Relaxed structures from a DFT study of N on P's site at the P core of the 30° Shockley partial in BP (F-43m)

They can include metastable forms and reference structures, such as a clean host or a free molecule. Learned potentials proposed many of the starting structures, and made any amorphous part.

The defect in the dipole's cell (B288NP287, charge -1, net moment 1 μB), relaxed in r2SCAN:
576
Lattice="17.1489 -15.7539 0.7958 16.2748 15.7539 -0.6512 0 0 12.8304" pbc="T T T"
P 10.007 7.534 -0.248
B 11.877 8.186 -0.157
B 22.996 8.208 -0.197
B 13.798 2.934 -0.052
P 13.761 4.899 -0.104
P 19.334 4.912 -0.084
B 15.618 5.557 -0.083
B 21.172 5.578 -0.126
P 15.607 7.522 -0.095
P 21.158 7.535 -0.136
B 17.462 8.178 -0.091
P 17.474 10.142 -0.069
P 11.895 10.163 -0.137
B 13.771 10.806 -0.077
B 19.327 10.798 -0.086
P 17.538 2.288 -0.016
B 19.374 2.95 -0.041
P 13.82 12.773 -0.014
P 19.362 12.76 -0.032
B 15.695 13.429 0.01
P 10.212 -0.379 0.119
B 12.044 0.303 0.065
B 17.612 0.324 0.063
B 10.349 -2.329 0.248
B 21.468 -2.281 0.211
P 23.42 -5.551 0.361
B 8.555 -4.944 0.368
B 25.29 -4.866 0.449
P 8.535 -2.99 0.356
P 25.294 -2.861 0.407
P 6.721 -5.603 0.467
B 4.931 -2.344 0.578
B 27.212 -2.253 0.729
P 5.113 -0.374 0.685
B 3.272 0.315 0.762
P 32.977 -0.337 0.923
B 31.159 0.335 0.968
P 3.394 2.292 0.95
B 5.295 2.909 1.019
P 27.369 -0.282 1.089
P 5.32 4.896 1.093
B 27.601 3.026 1.227
P 27.619 4.969 1.255
B 7.193 5.547 1.252
B 9.07 8.209 1.322
P 9.126 2.238 1.426
P 25.769 2.397 1.41
P 10.957 4.894 1.423
B 23.934 5.614 1.372
P 23.923 7.557 1.377
B 10.987 2.92 1.488
B 22.14 2.969 1.504
P 16.555 4.903 1.53
P 22.105 4.929 1.464
B 12.819 5.556 1.481
B 18.402 5.56 1.52
P 12.812 7.529 1.464
P 18.386 7.52 1.509
B 14.676 8.18 1.504
B 20.231 8.175 1.481
P 14.692 10.148 1.527
P 20.233 10.13 1.501
B 16.555 10.801 1.544
B 20.401 0.333 1.64
P 14.751 2.283 1.576
P 20.314 2.297 1.563
B 16.597 2.94 1.575
P 16.598 12.768 1.602
B 18.456 13.424 1.594
B 16.832 -12.774 1.745
P 12.996 -0.345 1.694
P 18.569 -0.33 1.67
P 24.076 -0.274 1.667
B 9.305 0.293 1.707
B 14.834 0.32 1.669
P 14.974 -13.434 1.752
P 16.872 -10.81 1.805
B 18.734 -10.159 1.822
P 18.748 -8.191 1.847
B 15.035 -7.53 1.841
P 15.018 -5.57 1.83
B 16.864 -4.915 1.82
P 11.278 -2.976 1.841
P 16.819 -2.951 1.773
B 13.102 -2.306 1.784
B 18.662 -2.294 1.771
B 13.187 -10.138 1.852
P 13.19 -8.184 1.869
B 20.611 -7.54 1.887
P 20.602 -5.568 1.87
B 11.316 -4.932 1.882
B 22.463 -4.902 1.929
P 22.43 -2.929 1.863
B 24.283 -2.232 1.921
P 24.354 -8.215 2.029
B 9.493 -7.544 1.958
P 9.48 -5.593 1.958
B 7.632 -2.423 2.015
B 25.764 0.537 1.986
P 26.234 -5.552 2.096
B 5.8 -4.979 2.103
P 5.807 -3.038 2.144
P 7.654 -0.535 2.137
B 28.117 -4.923 2.251
P 28.156 -2.949 2.319
B 30.059 -2.314 2.393
P 2.304 -0.344 2.356
B 0.475 0.328 2.405
B 5.982 0.309 2.378
P 30.249 -0.333 2.557
B 28.469 0.339 2.634
P 6.208 2.263 2.65
P 28.516 2.334 2.775
B 8.126 2.869 2.943
P 8.131 4.868 2.905
B 26.698 5.623 2.879
B 24.84 3.117 2.977
P 24.84 5.019 2.971
B 10.003 5.546 2.992
P 10.005 7.536 2.961
B 23.001 8.179 3.013
P 11.954 2.27 3.137
P 23.056 2.335 3.112
P 13.764 4.903 3.104
P 19.337 4.907 3.123
B 15.619 5.558 3.125
B 21.176 5.569 3.081
P 15.606 7.523 3.112
P 21.157 7.524 3.072
B 11.876 8.188 3.053
B 17.46 8.176 3.117
P 17.47 10.14 3.138
P 11.893 10.166 3.074
B 13.768 10.807 3.134
B 19.321 10.792 3.122
B 23.089 0.355 3.217
P 17.543 2.287 3.19
B 13.806 2.937 3.159
B 19.38 2.946 3.166
P 13.813 12.776 3.199
P 19.353 12.756 3.174
B 15.686 13.43 3.223
P 17.739 -13.441 3.334
P 15.795 -0.334 3.282
P 21.301 -0.316 3.28
B 12.069 0.307 3.297
B 17.63 0.323 3.265
B 14.077 -12.761 3.383
B 19.614 -12.786 3.357
P 14.104 -10.801 3.436
P 19.658 -10.819 3.425
B 15.954 -10.149 3.419
P 15.962 -8.186 3.441
B 17.815 -7.534 3.446
P 17.801 -5.569 3.433
B 14.087 -4.919 3.433
P 14.045 -2.958 3.388
P 19.61 -2.95 3.4
B 10.346 -2.334 3.45
B 15.879 -2.298 3.365
B 21.457 -2.28 3.422
P 10.235 -0.371 3.363
B 21.533 -10.18 3.483
P 10.424 -8.191 3.541
P 21.549 -8.199 3.505
B 12.265 -7.534 3.485
P 12.25 -5.581 3.474
B 19.654 -4.916 3.454
B 23.418 -7.541 3.598
P 23.421 -5.551 3.567
B 8.562 -4.981 3.599
P 8.544 -3.04 3.604
P 25.306 -2.873 3.608
P 6.72 -5.629 3.68
B 25.295 -4.871 3.653
B 4.925 -2.347 3.786
B 27.236 -2.265 3.918
P 5.014 -0.363 3.927
B 25.801 0.532 3.874
B 3.213 0.323 3.987
P 32.957 -0.337 4.15
P 27.48 -0.296 4.187
B 31.134 0.334 4.199
P 3.372 2.303 4.163
B 5.267 2.949 4.238
P 5.308 4.918 4.309
B 27.616 3.032 4.406
P 25.794 2.392 4.476
P 27.624 4.973 4.455
B 7.189 5.55 4.462
B 9.069 8.211 4.532
P 9.117 2.226 4.642
P 10.955 4.891 4.632
B 23.933 5.609 4.607
P 23.924 7.548 4.605
B 10.987 2.916 4.697
B 22.135 2.968 4.722
P 16.557 4.904 4.737
P 22.102 4.927 4.682
B 12.819 5.555 4.689
B 18.403 5.559 4.727
P 12.811 7.527 4.671
P 18.384 7.518 4.716
B 14.676 8.178 4.712
B 20.229 8.17 4.688
P 14.691 10.145 4.735
P 20.228 10.124 4.708
P 24.18 -0.268 4.763
P 14.761 2.284 4.783
P 20.31 2.296 4.78
B 16.603 2.941 4.782
B 16.552 10.798 4.752
P 16.594 12.763 4.809
B 18.448 13.422 4.801
P 13.039 -0.345 4.897
P 18.559 -0.331 4.894
B 14.861 0.32 4.872
B 20.384 0.331 4.871
P 14.967 -13.434 4.966
B 16.827 -12.774 4.957
P 16.87 -10.809 5.013
B 18.732 -10.157 5.03
B 15.036 -7.53 5.049
P 15.019 -5.571 5.038
B 16.864 -4.916 5.029
P 11.29 -2.982 5.043
P 16.819 -2.952 4.982
B 13.114 -2.308 4.987
B 18.66 -2.296 4.982
B 9.282 0.275 4.973
B 13.19 -10.137 5.057
P 13.191 -8.184 5.077
P 18.747 -8.189 5.054
B 20.611 -7.538 5.094
P 20.604 -5.564 5.077
B 11.322 -4.942 5.086
B 22.468 -4.897 5.135
P 22.44 -2.92 5.066
B 24.306 -2.225 5.112
P 24.353 -8.212 5.237
B 9.501 -7.569 5.168
P 9.496 -5.634 5.168
P 26.231 -5.549 5.307
B 5.793 -4.988 5.308
B 7.625 -2.442 5.254
P 5.796 -3.046 5.353
B 28.112 -4.917 5.464
P 28.147 -2.939 5.537
B 30.043 -2.308 5.609
P 7.612 -0.544 5.625
P 2.276 -0.344 5.571
B 0.469 0.33 5.616
B 5.905 0.309 5.554
P 30.166 -0.323 5.793
B 28.32 0.362 5.872
P 6.187 2.267 5.851
P 28.471 2.341 5.988
P 8.126 4.869 6.113
B 26.705 5.608 6.091
B 8.12 2.871 6.151
B 24.902 2.963 6.178
P 24.872 4.936 6.176
B 10.002 5.545 6.2
P 10.004 7.535 6.168
B 22.995 8.189 6.218
P 11.966 2.273 6.342
P 23.081 2.315 6.315
P 13.767 4.905 6.312
P 19.333 4.909 6.332
B 15.621 5.559 6.333
B 21.171 5.572 6.29
P 15.607 7.523 6.321
P 21.155 7.525 6.28
B 11.876 8.186 6.26
B 17.46 8.175 6.325
P 17.468 10.138 6.347
P 11.894 10.163 6.279
B 13.769 10.806 6.339
B 19.318 10.789 6.329
B 23.224 0.359 6.399
P 17.539 2.287 6.401
B 13.813 2.94 6.365
B 19.374 2.948 6.376
P 13.816 12.773 6.403
P 19.343 12.752 6.38
B 15.689 13.429 6.429
P 17.736 -13.439 6.544
P 10.331 -0.368 6.55
P 15.786 -0.335 6.5
P 21.373 -0.318 6.468
B 12.124 0.31 6.486
B 17.616 0.322 6.48
B 14.057 -12.768 6.595
B 19.606 -12.778 6.57
P 14.096 -10.804 6.646
P 19.654 -10.813 6.635
B 15.95 -10.152 6.628
P 15.961 -8.188 6.65
P 17.802 -5.569 6.642
B 14.086 -4.92 6.643
P 14.044 -2.959 6.599
P 19.616 -2.947 6.607
B 15.878 -2.299 6.574
B 21.468 -2.281 6.627
B 21.527 -10.168 6.697
P 21.546 -8.193 6.716
B 12.265 -7.539 6.694
B 17.815 -7.535 6.655
P 12.249 -5.584 6.685
B 19.657 -4.915 6.662
B 10.366 -2.345 6.65
P 10.423 -8.199 6.758
B 23.417 -7.539 6.807
P 23.419 -5.549 6.776
B 8.58 -5.027 6.792
P 8.578 -3.115 6.784
P 25.294 -2.86 6.822
P 6.721 -5.629 6.883
B 25.29 -4.865 6.864
B 4.907 -2.35 6.987
B 27.212 -2.253 7.144
P 4.961 -0.356 7.123
B 3.178 0.329 7.203
P 32.967 -0.338 7.348
B 31.153 0.335 7.39
P 3.365 2.306 7.373
B 5.263 2.947 7.447
P 27.371 -0.282 7.505
P 5.305 4.917 7.518
B 27.602 3.025 7.645
P 27.62 4.968 7.675
B 7.187 5.548 7.67
B 9.069 8.208 7.738
P 9.137 2.233 7.842
P 25.769 2.397 7.827
P 10.958 4.895 7.838
B 23.934 5.612 7.79
P 23.924 7.554 7.797
B 10.995 2.923 7.902
B 22.14 2.968 7.92
P 16.556 4.904 7.947
P 22.105 4.928 7.882
B 12.821 5.557 7.897
B 18.403 5.56 7.936
P 12.812 7.529 7.88
P 18.386 7.52 7.925
B 14.676 8.18 7.921
B 20.232 8.175 7.896
P 14.691 10.148 7.944
P 20.234 10.129 7.913
P 7.668 -0.546 7.994
P 14.756 2.283 7.996
P 20.314 2.297 7.98
B 16.6 2.941 7.993
B 16.553 10.8 7.962
P 16.595 12.767 8.019
B 18.451 13.424 8.011
P 13.014 -0.346 8.127
P 18.569 -0.331 8.088
P 24.076 -0.274 8.083
B 9.377 0.283 8.113
B 14.846 0.32 8.095
B 20.401 0.333 8.057
P 14.971 -13.434 8.171
B 16.829 -12.773 8.166
P 16.87 -10.809 8.223
B 18.732 -10.158 8.242
P 15.019 -5.57 8.247
B 16.864 -4.915 8.237
P 16.819 -2.952 8.19
B 13.111 -2.309 8.197
B 18.663 -2.295 8.187
B 13.188 -10.139 8.269
P 13.19 -8.184 8.287
P 18.747 -8.19 8.264
B 15.036 -7.531 8.258
B 20.61 -7.54 8.307
P 20.602 -5.567 8.288
B 11.321 -4.938 8.296
B 22.462 -4.902 8.345
P 11.29 -2.982 8.255
P 22.43 -2.929 8.279
B 24.283 -2.232 8.337
P 24.352 -8.214 8.444
B 9.497 -7.555 8.386
P 9.488 -5.61 8.394
B 7.651 -2.435 8.368
B 25.764 0.537 8.402
P 26.233 -5.552 8.512
B 5.802 -4.981 8.508
P 5.815 -3.039 8.539
B 28.117 -4.923 8.668
P 28.156 -2.949 8.736
B 6.032 0.285 8.682
B 30.058 -2.314 8.811
P 2.289 -0.344 8.8
B 0.466 0.328 8.84
P 30.248 -0.334 8.978
P 6.212 2.247 9.034
B 28.469 0.338 9.054
P 28.516 2.333 9.193
P 8.128 4.861 9.316
B 26.698 5.624 9.3
B 8.117 2.858 9.352
B 24.84 3.118 9.394
P 24.84 5.019 9.389
B 9.999 5.539 9.406
P 10.003 7.532 9.377
B 23.003 8.192 9.428
P 23.056 2.336 9.529
P 13.761 4.9 9.52
P 19.338 4.911 9.539
B 15.618 5.557 9.541
B 21.178 5.574 9.497
P 15.607 7.523 9.528
P 21.161 7.532 9.488
B 11.874 8.185 9.469
B 17.462 8.178 9.532
P 11.892 10.165 9.49
B 19.328 10.798 9.534
B 23.09 0.356 9.633
P 11.946 2.263 9.555
P 17.544 2.288 9.607
B 13.8 2.934 9.575
B 19.381 2.948 9.582
P 17.475 10.142 9.554
B 13.768 10.806 9.55
P 13.814 12.775 9.616
P 19.367 12.759 9.58
B 15.689 13.429 9.641
P 15.794 -0.333 9.706
P 21.302 -0.316 9.696
B 12.039 0.305 9.718
B 17.63 0.324 9.685
P 17.736 -13.441 9.758
B 14.077 -12.761 9.802
B 19.612 -12.784 9.786
P 19.656 -10.818 9.847
B 15.954 -10.149 9.837
P 14.042 -2.957 9.808
P 19.61 -2.95 9.817
B 10.352 -2.331 9.846
B 15.878 -2.297 9.782
B 21.456 -2.28 9.838
P 10.193 -0.38 9.785
P 14.104 -10.8 9.854
B 21.532 -10.18 9.912
P 15.962 -8.186 9.858
P 21.549 -8.2 9.928
B 12.265 -7.532 9.903
B 17.815 -7.534 9.863
P 12.248 -5.578 9.894
P 17.801 -5.569 9.85
B 14.087 -4.918 9.851
B 19.654 -4.915 9.871
P 10.423 -8.189 9.967
B 23.418 -7.541 10.016
P 23.421 -5.552 9.983
B 8.551 -4.933 10.011
P 8.533 -2.963 10.006
P 25.305 -2.874 10.024
P 6.724 -5.609 10.093
B 25.295 -4.872 10.069
B 4.941 -2.349 10.18
B 27.235 -2.265 10.334
P 5.137 -0.385 10.311
B 25.8 0.532 10.29
B 3.293 0.311 10.397
P 27.479 -0.297 10.604
P 32.958 -0.338 10.576
B 31.134 0.334 10.622
P 3.398 2.29 10.58
B 5.3 2.903 10.661
P 5.322 4.892 10.729
B 27.616 3.032 10.823
P 25.793 2.392 10.892
P 27.624 4.972 10.872
B 7.194 5.544 10.877
B 9.069 8.209 10.947
P 10.936 4.866 11.046
B 23.933 5.617 11.023
P 23.923 7.56 11.021
P 9.059 2.159 11.051
B 10.952 2.872 11.11
B 22.136 2.971 11.138
P 22.103 4.931 11.097
B 12.808 5.54 11.103
B 18.406 5.565 11.142
P 12.806 7.519 11.086
P 18.391 7.528 11.131
B 14.674 8.174 11.127
B 20.24 8.19 11.103
P 20.249 10.154 11.121
P 24.18 -0.269 11.179
P 14.754 2.284 11.199
P 20.311 2.298 11.196
B 16.6 2.942 11.198
P 16.558 4.906 11.152
P 14.692 10.144 11.15
B 16.557 10.798 11.167
P 16.606 12.765 11.223
B 18.469 13.422 11.213
P 13.007 -0.342 11.319
P 18.56 -0.33 11.311
B 14.842 0.321 11.292
B 20.385 0.332 11.287
P 14.968 -13.435 11.385
B 16.828 -12.774 11.377
P 16.87 -10.81 11.432
B 16.863 -4.915 11.445
P 16.817 -2.952 11.399
B 13.101 -2.304 11.404
B 18.659 -2.295 11.398
B 9.009 0.132 11.385
B 18.733 -10.158 11.45
B 13.19 -10.135 11.474
P 13.191 -8.182 11.494
P 18.748 -8.19 11.472
B 15.036 -7.529 11.466
B 20.612 -7.538 11.513
P 15.018 -5.569 11.455
P 20.605 -5.564 11.494
B 11.314 -4.928 11.502
P 11.274 -2.97 11.46
P 22.441 -2.921 11.482
B 24.306 -2.225 11.528
B 9.493 -7.543 11.585
P 9.48 -5.592 11.585
B 22.468 -4.898 11.551
B 7.633 -2.118 11.637
P 24.354 -8.217 11.651
P 26.231 -5.55 11.722
B 5.825 -4.936 11.719
N 7.653 -0.562 11.652
P 5.841 -2.97 11.759
B 28.111 -4.918 11.88
B 6.305 0.144 11.905
P 28.147 -2.94 11.952
B 30.044 -2.308 12.025
P 2.333 -0.348 11.979
B 0.504 0.327 12.029
P 30.164 -0.324 12.21
B 28.318 0.362 12.289
P 6.272 2.191 12.257
P 28.471 2.339 12.404
P 8.135 4.87 12.526
B 26.703 5.613 12.503
B 8.132 2.883 12.563
B 24.901 2.965 12.592
P 24.872 4.939 12.59
B 10.002 5.545 12.614
P 23.081 2.316 12.729
B 23.224 0.36 12.814
P 11.943 2.262 12.755
P 15.78 -0.334 12.911
P 21.374 -0.318 12.883
P 17.75 -13.442 12.959
B 14.056 -12.768 13.011
B 19.623 -12.788 12.984
P 19.662 -10.821 13.05
B 15.95 -10.151 13.044
P 14.036 -2.956 13.014
P 19.616 -2.946 13.021
B 15.872 -2.297 12.989
P 14.096 -10.804 13.061
B 21.536 -10.182 13.111
P 15.961 -8.187 13.065
P 21.55 -8.201 13.131
B 12.262 -7.533 13.108
B 17.815 -7.534 13.07
P 12.243 -5.577 13.099
P 17.802 -5.568 13.057
B 14.083 -4.918 13.057
B 19.657 -4.914 13.077
P 10.419 -8.19 13.168
B 23.418 -7.542 13.222
